rev-vdW-DF2//r²SCAN+rVV10 run on fluorinated α-Al2O3(0001), with 10.2 F per nm², reaction Al(NH3)2* + 3 F* → Al vacancy + AlF3(NH3)2(g) at a top Al atom (originally bonded to 3 F and 3 O), in a rebuilt form of the surface, 1.37 nm² cell (remark: not checked against measurements; a state may be metastable; the starting site has a lower form; the surface has many rebuilt forms, and lower ones may exist) finished: energy to desorb the etch product = 4.54 eV
rev-vdW-DF2 run on adsorbed HBr on bare Cu(111), undissociated, 1.14 molecules/nm² (remark: the same calculation in r2SCAN+rVV10 missed its lab check; at best metastable, as a reacted form is lower in r2SCAN+rVV10) finished: binding energy to the surface (negative if bound) = -0.24 eV
r²SCAN+rVV10//rev-vdW-DF2 run on surface dissociation step C2H2(ad) → 2 CH(ad) on Ti5Si3(0001), Si/Ti termination (remark: not checked against measurements; run without spin, with rev-vdW-DF2's change with spin added; the program warned about an electronic state) finished: reaction energy with each species adsorbed separately = 0.40 eV
r²SCAN with HSE06 band edges run on alpha-quartz SiO2 (space group P3221), Ir on Si's site (remark: such peaks were too low in GaN) finished: emission peak energy for radiative hole capture in charge state -1 = 3.55 eV
HSE06 on r²SCAN geometries run on non-crystalline In–Ga–Zn oxide with [In]:[Ga]:[Zn] = 2:3:1, In atom (bonded to 6 O at 2.10 to 2.45 Å), defect-free, melt-quenched sample 2 (remark: such values missed their lab check, which had only other elements; a learned potential made the glass) finished: ¹¹⁵In quadrupolar coupling constant C_Q = -226 MHz
DFT-r2SCAN run on rutile SnO2, In_Sn-V_O associate, q = +1 (remark: such values missed their lab check) finished: initial-state shift in O 1s core-electron binding energy (ΔCEBE) from its perfect-crystal value, for a single atom 2.1 Å from the defect center = 0.63 eV, initial-state O 1s core-level binding-energy shift relative to the perfect crystal, averaged over 2 atoms 2.3 Å from the defect center = 0.11 eV, initial-state shift in O 1s core-electron binding energy (ΔCEBE) from its perfect-crystal value, for a single atom 2.5 Å from the defect center = -0.10 eV, initial-state O 1s core-level binding-energy shift relative to the perfect crystal, averaged over 2 atoms 3.1 Å from the defect center = 0.68 eV, O 1s binding energy shift from the defect-free crystal in the initial-state approximation, for one atom 3.2 Å from the defect centre (lower value of 2 site types at this distance) = -0.11 eV, initial-state O 1s core-level binding energy shift relative to the pristine crystal, averaged over 2 atoms at 3.2 Å from the defect center (higher value of 2 inequivalent site types at that distance) = 0.56 eV
ωB97M-V//ωB97X-D3(BJ) run on gas-phase reaction CH3CH2SH + cyclo[OSiH2OSiH2OSiH2OSiH2] → CH3CH2SSiH2OSiH2OSiH2OSiH2OH, second reactant: a molecular model of a siloxane ring of four Si; surface modeled: silica (remark: not checked against measurements) finished: enthalpy of reaction at 298 K = 39.5 kJ mol⁻¹, Gibbs free energy of reaction at 100 °C and 1 bar = 101.2 kJ mol⁻¹, Gibbs free energy of reaction at 200 °C and 1 bar = 118.7 kJ mol⁻¹, Gibbs free energy of reaction at 300 °C and 1 bar = 136.1 kJ mol⁻¹, Gibbs free energy of reaction at 400 °C and 1 bar = 153.4 kJ mol⁻¹
DFT-r2SCAN run on diamond-cubic Ge (space group Fd-3m), W on Ge's site finished: shortest W–Ge bond length, q = 0 = 2.48 Å, W off-site displacement, q = 0 = 0.09 Å
TASK on r²SCAN geometries run on Te-doped InAs (F-43m, 6.25% of As sites substituted, 1.1×10²¹ cm⁻³), regular array of uncharged dopant atoms, r2SCAN+rVV10-optimized cell of the undoped host, spin-orbit effects omitted (remark: not checked against measurements; the sampled k-points may miss some valleys) finished: E_F − E_C = 1.361 eV
rev-vdW-DF2 run on the reaction SiHF* → SiH* + F* on Si-terminated Mo5Si3(110) (remark: this method missed its lab check) finished: activation energy (E_a) relative to the adsorbed reactant state = 0.81 eV
LDA on r²SCAN+rVV10 geometries run on a free-standing (110) film of 6 cation layers cut from tetragonal (P42/nmc) HfO2, indexed on a 3.6 × 3.6 × 5.2 Å cell, with 2 × (O added as a peroxide) on each face per 26 Å² cell (remark: not checked against measurements; the bare film was held to its symmetry) finished: peroxide formation energy per added O, referenced to the clean slab and O2 (negative = exothermic) = -0.568 eV
rev-vdW-DF2 run on cyclic fragment cyclo[CCHCHCHCH] on the Si-terminated PtSi(011) slab (cell axes b < a < c) finished: smallest bond length between C of the adsorbate and Si of the surface = 1.88 Å, longest intra-adsorbate C-C bond length = 1.53 Å, r_max(C–H), adsorbate-internal bonds = 1.10 Å
ωB97M-V//ωB97X-D3(BJ) run on the gas-phase ion-pair formation e⁻ + AlPhCl2 → AlCl2⁻ + Ph⁺ + e⁻ (remark: not checked against measurements) finished: 0 K thermochemical limit for the reaction = 9.77 eV
harmonic transition-state theory on optB88-vdW//rev-vdW-DF2 run on reaction Ir(Me-amd)(CO)2* + O* → Ir(CO)2* + CH3NC(CH3)(O)NCH3* on Ir(111), Me-amd: N,N'-dimethylacetamidinate (remark: the same calculation in rev-vdW-DF2 missed its lab check on barriers; only an estimate, as no saddle converged; further bonds break past the saddle) finished: common logarithm of the rate constant of the forward reaction in s⁻¹ per site, at 200 °C and unit coverages = -3.4, common logarithm of the rate constant of the forward reaction in s⁻¹ per site, at 300 °C and unit coverages = -0.9, common logarithm of the rate constant of the forward reaction in s⁻¹ per site, at 400 °C and unit coverages = 0.9, base-10 logarithm of the per-site reverse rate constant in s⁻¹ at 300 °C and unit coverages = 7.1
DFT-r2SCAN run on wurtzite GaN, point defect B_Ga, charge 0, C3v symmetry, local vibrational mode: the highest of 4, 2-fold degenerate (remark: may lie within the host's longitudinal optical band) finished: change in harmonic wavenumber when the defect's boron-11 atom is replaced by boron-10 = 14.7 cm^-1
r²SCAN+rVV10 run on amorphous SiCN:H with a hydrogen content of 39 at.% (simulation cell Si36N22C28H54), reaction Si-CH3 + H2O → Si-OH + CH4 of one molecule with one Si-CH3 bond, attack on Si (linked to 1 H, 3 C) with C leaving (linked to 3 H, 1 Si, at 105°/113°/114° to the breaking bond), for one representative linkage of 1.87 Å (remark: this method missed its lab check on reaction energies; the glass is a bond-switching model) finished: ΔG of reaction with the byproduct outgassed at 25 °C, 1 bar per gas = -1.21 eV, ΔG of reaction with the byproduct outgassed at 400 °C, 1 bar per gas = -1.14 eV, ΔG of reaction with the byproduct outgassed at 900 °C, 1 bar per gas = -1.04 eV
r²SCAN+rVV10 run on amorphous SiOCN with 11% H (modelled as Si40O40N18C10H14), reaction Si-N + HF → Si-F + H-N of one molecule with one Si-N bond, at one 1.73 Å bond picked for a low transition state, with the attacked Si bonded to 2 O, 1 N and 1 C, and the leaving N to 3 Si at angles of 107° and 135° to the bond, in the product (remark: the glass is a bond-switching model; the attacked bond doesn't fully break) finished: net Bader charge of the silicon atom under attack = 3.12 e, q_Bader(leaving N) = -2.00 e, QTAIM charge of the molecule's F atom = -0.86 e, q_Bader(transferred H) = 0.46 e
r²SCAN+rVV10 run on CO adsorbed on monolayer WSe2 (freestanding), undissociated, 0.66 molecules/nm² finished: slab deformation energy = 0.00 eV, adsorbate deformation energy = 0.00 eV, interaction energy of the deformed adsorbate and surface = -0.11 eV, E_ads,nl (nonlocal dispersion part of the adsorption energy) = -0.08 eV, zero-point energy change upon adsorption (ΔZPE) = 0.01 eV, ω_max of the adsorbate (harmonic) = 2184 cm^-1
RPBE on rescaled r²SCAN geometries run on RuAl (space group Pm-3m), free-standing 1.05 nm thick (110) film, 5 atomic layers, with 7.9 F atoms/nm² adsorbed in an ordered layer on the top face (remark: not checked against measurements) finished: adsorption energy per F atom relative to ½ F2 (negative = bound, no ZPE) = -3.26 eV
DFT (LDA) run on wurtzite GaN with Gd on 8.33% of the cation sites, (0001) film at -2% biaxial strain, one quasi-random Ga44Gd4N48 cell, single domain (remark: not checked against measurements) finished: elastic constant C11 = 345 GPa, elastic constant C12 = 162 GPa, elastic constant C13 = 124 GPa, elastic constant C33 = 375 GPa, elastic constant C44 = 78 GPa
RPBE on rescaled r²SCAN geometries run on cubic RhAl (space group No. 221), freestanding [111]-oriented nanowire, 0.57 nm in diameter,, wire stoichiometry Al5Rh5, 10 atoms in the 1D unit cell, temperature 300 K, axial current flow (remark: not checked against measurements; gapped, so only thermal carriers conduct and the value is very unsure) finished: ballistic Landauer conductance = 1.07 G₀, ballistic conductance per unit cross-sectional area = 0.316 ×10¹⁵ S/m², (G_bal/A)/(G_bal/A)_bulk = 0.741, CRTA conductivity divided by the bulk value at identical τ = 0.260
r²SCAN ΔSCF on r²SCAN+rVV10 geometries run on bare non-crystalline InGaZnO4, C atom (in C2H5; bonded to 3 H and C) of reacted AlEt3 (split into C4H10Al (on O) and C2H5 (on Ga)), θ = 0.86 nm⁻² (remark: not checked against measurements; one small patch, and a learned potential made the glass; other products may be lower) finished: C 1s binding energy shift relative to C bonded to 3 H and C in gas-phase AlEt3 = 0.27 eV, initial-state part of the C 1s shift (relative to C bonded to 3 H and C in gaseous AlEt3) = 1.34 eV, final-state (screening) part of the C 1s shift (relative to C bonded to 3 H and C in gaseous AlEt3) = -1.07 eV
ωB97X-D3(BJ) run on saddle point for the gas-phase Co(CH2CHCH2)(CO)3 + Al(CH3)2Cl → CoCl(CO)3 + Al(CH2CHCH2)(CH3)2 ligand-exchange reaction, reaction step 1 of 2 on the singlet potential energy surface finished: magnitude of ν_imag = 42 cm^-1, Hirshfeld partial charge summed over the first reactant's atoms = 0.20 e
r²SCAN+rVV10 run on bilayer of α-In2Se3 (fourfold side down) on α-In2Se3 (fourfold side up) in AcBbA BaAcB stacking, stacking listed bottom to top, anions in uppercase (remark: not checked against measurements) finished: VBM with respect to the top-side vacuum level (at 0.30 of the way from Γ to M) = -6.703 eV, share of the VBM partial charge density in layer 1 from the bottom = 50 %, share of the VBM partial charge density in layer 2 from the bottom = 50 %, energy of the conduction band bottom at the zone centre with the top-side vacuum level set to zero = -5.767 eV, fraction of the CBM probability density in layer 1 from the bottom = 50 %, fraction of the CBM probability density in layer 2 from the bottom = 50 %
RPBE run on cubic Rh (space group No. 225), Pt_Rh-V_Rh associate, in the lowest-lying minimum on its diffusion path (remark: a rival form or path lies close; the same calculation in PBEsol missed its lab check) finished: minimum principal component of the elastic dipole tensor (positive = expansive) = -5.2 eV, intermediate eigenvalue of the elastic dipole tensor (positive for lattice expansion) = -5.2 eV, elastic dipole tensor, max. principal value (> 0 for expansion) = -5.0 eV
r²SCAN + Boltzmann transport with a constant mean free path run on hexagonal Zr3Cu4Ge2 (space group No. 189), structure optimized with r2SCAN (remark: not checked against measurements) finished: orbital MR (B ⊥ I, Bλ = 100 T nm, three-axis average) = 2.2 %, orbital MR (B ⊥ I, Bλ = 1000 T nm, three-axis average) = 73 %, orbital contribution to the longitudinal magnetoresistance at Bλ = 100 T nm, averaged over x, y and z = 0.79 %, orbital contribution to the longitudinal magnetoresistance at Bλ = 1000 T nm, averaged over x, y and z = 10 %
rev-vdW-DF2 run on CH2CN on Mo(110) finished: net adsorbate charge (Bader partitioning of the electron density) = -1.43 e, change in work function due to adsorption of one adsorbate per 1.12 nm² = -0.15 eV, ω_max of the adsorbate (harmonic) = 3058 cm^-1
r²SCAN+rVV10 run on bare Co(0001), S atom (in C6H5S; bonded to C, and to 2 Co of the surface) of reacted PhSH (split into C6H5S (on Co) and H (on Co)), coverage 1.19 per nm² (remark: other products may be lower) finished: d_S-C = 1.78 Å, shortest S(adsorbate)–Co(surface) bond length = 2.25 Å, maximum S–Co bond distance to the substrate = 2.31 Å, z coordinate relative to the highest non-hydrogen atom of the slab without adsorbate = 1.9 Å
DFT-PBEsol run on polar Pca2₁ Hf0.5Zr0.5O2 with cation-site fractions of 6.25% Al and 6.25% Ta, zero pressure, single Hf14Zr14Al2Ta2O64 SQS realization, uniform (no nucleation or domain walls) switching via Pbcm with through-plane O displacement past the cations (remark: the same calculation in r2SCAN+rVV10 missed its lab check; real films switch at far lower fields) finished: intrinsic switching field from the maximum slope of the energy path, forward = 15.0 MV/cm, intrinsic coercive field from max. dE/dP along the path, backward switching = 15.3 MV/cm
LAK on r²SCAN geometries run on non-crystalline In–Ga–Zn oxide with [In]:[Ga]:[Zn] = 2:1:1, O atom (bonded to 4 In; 2.61 Å from the defect) at an O vacancy holding two H (charge 0; as two H on metals; the missing O was bonded to 3 In and 1 Zn; nearest metals In at 2.0 Å, In at 2.2 Å, In at 2.3 Å, Zn at 3.1 Å and Ga at 3.6 Å) (remark: such values missed their lab check; a learned potential made the glass; the sign means little, as η is near 1) finished: NQCC C_Q for ¹⁷O = 3.32 MHz
DFT-r2SCAN run on non-crystalline In–Ga–Zn oxide with [In]:[Ga]:[Zn] = 1:2:1, O atom (neighbours Ga at 1.88 Å (which has 4 O), Ga at 1.93 Å (4 O), In at 2.11 Å (6 O), In at 2.51 Å (6 O); 2.37 Å from the defect) at an O vacancy holding one H (charge -1; as H on metal; the missing O was bonded to 1 In and 2 Ga; nearest metals In at 1.6 Å, Ga at 1.7 Å, Ga at 2.0 Å, Zn at 3.4 Å and In at 3.8 Å) (remark: such values missed their lab check; a learned potential made the glass; metals trap two of the electrons, and in HSE06 such forms are almost never as stable as charge +1) finished: NQCC C_Q for ¹⁷O = 3.29 MHz, η_Q = 0.32
harmonic transition-state theory on optB88-vdW//rev-vdW-DF2 run on CHNH(ads) → CH(ads) + NH(ads) on Ru(0001) (remark: the same calculation in rev-vdW-DF2 missed its lab check on barriers) finished: log10 k_f(200 °C) in s⁻¹ = 4.3, log10 k_f(300 °C) in s⁻¹ = 5.8, log10 k_f(400 °C) in s⁻¹ = 6.9, base-10 logarithm of the per-site reverse rate constant in s⁻¹ at 300 °C and unit coverages = -3.2